When a gain peak (mostly the O-H stretch of OH bonded to Ru) in the infrared difference spectrum (after less before, reacting groups only, field normal to the surface, 20 cm-1 line width) of the step O-Ru(C5H5)* + H2O → O-Ru(OH)* + CpH (earlier: RuCp2 binds at O-H and loses Cp as CpH) on α-cristobalite SiO2(101) with 4.9 single silanols per nm² (1.6 nm² cell) is calculated with r2SCAN+rVV10 (remark: not checked against measurements; the product may have lower forms), the IR intensity gain per cell, expressed as a single line of equal peak height is 23 km/mol.

When Mg on Al's site next to N on O's site in α-Al2O3 [R-3c] (charge +3, spin 1/2, about C1 symmetry, nucleus: Al with 6 O at 1.79 to 2.15 Å, 2.56 Å from the atom with the most spin) is calculated with r2SCAN on HSE06 geometries (remark: the isotropic part lacks core polarization), the isotropic component of the aluminum-27 hyperfine interaction is 2.87 MHz and the ²⁷Al anisotropic hyperfine constant b (A∥ = a + 2b) is 1.37 MHz.

We ran DFT-r2SCAN on vanadium at the Σ9 (114)[11̄0] symmetric tilt grain boundary in bcc molybdenum (most compressed Mo substitutional site, solute coverage 1/0.84 nm⁻²) (remark: this method missed its lab check) and found that its segregation energy from substitutional solution in bulk molybdenum (negative when the solute is bound) is -0.12 eV.

We ran r2SCAN on HSE06 geometries on substitutional Zn on the Sn site (ZnSn) in cassiterite (tin dioxide) (charge 0, spin 1, about C2v symmetry, nucleus: Sn with 6 O at 2.01 to 2.14 Å, 2.14 Å from the atom with the most spin, mean of 2 alike) (remark: a lower, rearranged state exists) and found that its net spin within the atom's Voronoi cell is -0.007 electrons.

When vacant Ga site near the interface of pseudomorphic In₀.₅Ga₀.₅As on InP(001) (interface 1, 5.2 Å into In₀.₅Ga₀.₅As, 4×As coordination) is calculated with HISS (remark: one site in one model; the defect moves or rebonds away from this site; not converged with the cell's size; a broken-symmetry spin state; the same calculation in HSE06 missed its lab check), the disproportionation energy U_eff for 2 D^q → D^(q+1) + D^(q−1), q = 0 is -0.60 eV.

We ran r2SCAN+rVV10 on a zero-bias (short-circuit) FE-HfO₂(001) (Pca2_1) capacitor with two NiO₂-terminated LaNiO₃(001) contacts (film 8 cation planes thick, LaNiO₃ (cubic perovskite) strained to fit the film, abrupt monodomain interfaces, cubic-fluorite reference for polarization) (remark: the same calculation in HSE06 missed its lab check; the electrode is strained by up to 6.6%; an electrode reconstructed; sensitive to spin; a band edge is near the Fermi level in r2SCAN+rVV10, so carriers may spill into the film) and found that its E_C − E_F at the interface that the polarisation points away from is 4.85 eV, its electron injection barrier at the electrode to which the polarization points is 4.67 eV, its hole Schottky barrier height with polarization pointing away from the interface is 0.10 eV and its hole barrier height for polarization directed toward the interface is 0.28 eV.

We ran B3LYP-D4/C-PCM on the second transition state in the aqueous oxidation of the Si-H bond of SiH(SiH3)2-H (a cluster model of silicon) by HO2⁻ (2 further explicit waters, etchant at 1 mol/L, multistep oxidation; at this point: H-O forms, Si-H breaks, O-O breaks and H transfer) and found that its length of the Si–H bond to the leaving group is 1.632 Å and its imaginary frequency magnitude is 647 cm⁻¹.

We ran optB88-vdW//rev-vdW-DF2 on the reaction CH3CH2I* → C2H5* + I* on Rh(111) precovered with 1.9 (Cp) per nm² (1.57 nm² cell) (remark: the same calculation in rev-vdW-DF2 missed its lab check on clean surfaces' barriers; any barrier to entering the layer is left out) and found that its E_TS relative to the gas-phase reactant is -0.78 eV.